DFT results

With PBE, we obtain for GeSi$_{2}$Sn$_{3}$ [P3m1] an E$_{f}$ of 0.10 eV/atom.
Calculations on alpha-O$_{3}$W [P4/nmm] with LDA (remark: doubtful: it includes the strain energy of another functional's geometry) yield an E$_{f}$ of -2.49 eV/atom. Experimentally, O3W (yellow, P21/c) has a formation enthalpy of -840 kJ/mol (298 K).
Calculations on C14 Fe$_{2}$Nb (+1% biaxial strain in the (0001) plane) with RPBE yield an electronic density of states near the Fermi level (within about 0.4 eV) of 1.295 states/eV per atom, a spin polarization near E$_{F}$ of -4.44 % and a largest atomic spin magnetic moment of 1.763 μ_B.
With RPBE+D3, we obtain for KSrCl3 [P4/mbm] (remark: doubtful) a harmonic average of the effective mass of holes over crystal directions of 2.116 m0.
With PBE+U, we obtain for GaMn$_{3}$Na$_{2}$O$_{8}$ [C2/c] a net magnetization of 0.71 μB/atom.
With LDA, we obtain for Bi$_{2}$I$_{2}$P$_{2}$Sn [R3m] a volume of 27.9 Å3/atom.
Calculations on AlLiS$_{2}$ [Pmmm] with PBE yield a harmonic average of the effective mass of holes over crystal directions of 0.641 m0.
Calculations on CdMg$_{4}$S$_{4}$Te [R3m] with PBE yield a calculated density of 3.012 g/cm^3, an average distance from each atom to its closest neighbor of 2.507 Å, an a of 4.170 Å, a lattice parameter c of 51.13 Å and a mean distance d$_{avg}$ of the 4 nearest atoms from the Mg site of 2.558 Å.
Calculations on SnCdSe2 [R3m] with PBE yield a calculated bandgap of 0.65 eV.
With PBEsol, we obtain for hcp Mg [P63/mmc] (-2.4% biaxial strain in the (11-20) plane) a frequency of the lowest Γ-point optical mode (negative values denote imaginary frequencies) of 130.4 cm⁻¹.
Calculations on CoGeMo [P$\bar{6}$2m] (on the lattice of TiCoGe) with PBE yield a net magnetization of 0.45 μB/atom.
With LAK, we obtain for Se$_{4}$WZr [Pmn2$_{1}$] an electronic density of states near the Fermi level (within about 0.4 eV) of 0.499 states/eV per atom.
Calculations on CoK$_{2}$Mn$_{2}$O$_{4}$ [C2/c] with PBE+U yield a largest atomic spin magnetic moment of 4.490 μ_B.
Calculations on cubic O$_{3}$PbZr [Pm$\bar{3}$m] with MACE-MPA-0 (machine-learned potential) yield a bulk modulus B of 160 GPa. Measurements on O3PbZr (Pbam) find a bulk modulus of 102 GPa.
With PBE, we obtain for AsNbO$_{5}$ [P4/nmm] (+2% uniaxial strain along [110]) an electron effective mass m* of 0.49 m0.
Calculations on CuS$_{2}$ [Pa$\bar{3}$] (-3% uniaxial strain along [111]) with PBEsol yield an electronic density of states near the Fermi level (within about 0.4 eV) of 0.502 states/eV per atom, an elastic strain energy of 5.665 meV/atom and a uniaxial stress (+ tensile, − compressive) of -3.760 GPa.
Calculations on NbY [R$\bar{3}$m] with PBEsol yield a calculated density of 6.758 g/cm^3, an average distance from each atom to its closest neighbor of 3.155 Å, an a of 3.155 Å, a lattice parameter c of 15.55 Å and a minimum nearest-neighbour distance for Nb of 3.155 Å.
Calculations on SeSn [Cmcm] (-1.5% uniaxial strain along [100], other dimensions held) with vdW-DF-C09 yield an elastic strain energy of 1.723 meV/atom and a uniaxial stress (+ tensile, − compressive) of -1.405 GPa.
Calculations on CoFeNi [P3m1] (+1.2% shear strain between [0001] and [1-100]) with RPBE yield a calculated bandgap of 0.00 eV.
Calculations on a sheet of BiCl3 (-0.8% uniaxial strain in its plane, at right angles to a shortest lattice vector) with PBE yield an elastic strain energy of 0.210 meV/atom and a 2D uniaxial stress σ (positive in tension) of -0.061 N/m.
Calculations on TiGeSi2O8 [Immm] (-2% biaxial strain in the (100) plane) with PBEsol yield a volume of 8.7 Å3/atom.
Calculations on S$_{7}$SeW$_{4}$ [Cm] (-3% biaxial strain in the (100) plane) with GFN1-xTB (tight binding) (remark: doubtful: it relaxed to a cell whose proportions differ from the given one's by over 8%) yield an electron effective mass m* of 0.57 m0.
Calculations on In4Al2N3Sb3 [P3m1] with PBE+D3 yield an E$_{f}$ of 0.15 eV/atom.
Calculations on MnCoPt3Ni3 [P-4m2] with PW91 yield an electronic density of states near the Fermi level (within about 0.2 eV) of 1.078 states/eV per atom, a spin polarization near E$_{F}$ of -55.89 % and a largest atomic spin magnetic moment of 3.540 μ_B.
With PBE, we obtain for Sr2NiTeO6 [I4/m] (remark: not the ground state) a calculated density of 5.939 g/cm^3, an average distance from each atom to its closest neighbor of 2.097 Å, an a of 5.590 Å, a lattice parameter c of 8.188 Å and a mean distance d$_{avg}$ of the 6 nearest atoms from the Te site of 1.960 Å. Measurements on Sr2NiTeO6 (monoclinic distorted perovskite, C2/m) find a density of 6.15 g/cm³ (X-ray density, X-ray diffraction).
With PBE, we obtain for PbSSnTe [C2/m] an a of 14.52 Å, a b of 4.390 Å, a lattice parameter c of 7.612 Å, a calculated density of 6.750 g/cm^3, an average distance from each atom to its closest neighbor of 3.015 Å and a β (conventional cell) of 100.1 °.
Calculations on Mo2Se3Te [Imm2] with MACE-MPA-0+D3(BJ) (machine-learned potential) yield an E$_{f}$ of -0.59 eV/atom.
With PBE+D3(BJ), we obtain for Al$_{4}$CdO$_{8}$Zn [F$\bar{4}$3m] (remark: doubtful) a harmonic average of the effective mass of holes over crystal directions of 0.885 m0.
Calculations on Fe$_{2}$Ni$_{9}$Pt [Cmmm] (+1.6% uniaxial strain along [100], other dimensions held) with EAM (force field) yield an elastic strain energy of 2.604 meV/atom and a uniaxial stress (+ tensile, − compressive) of 4.545 GPa.
Calculations on MnSe [I$\bar{4}$m2] with r2SCAN yield a largest atomic spin magnetic moment of 4.322 μ_B.
With HSE06, we obtain for In$_{6}$NP$_{5}$ [P31m] a calculated E$_{g}$ (direct) of 0.727 eV.
Calculations on BaCdFSb [P4/nmm] with PET-MAD-S 1.6 (machine-learned potential) yield an E$_{f}$ of -2.04 eV/atom.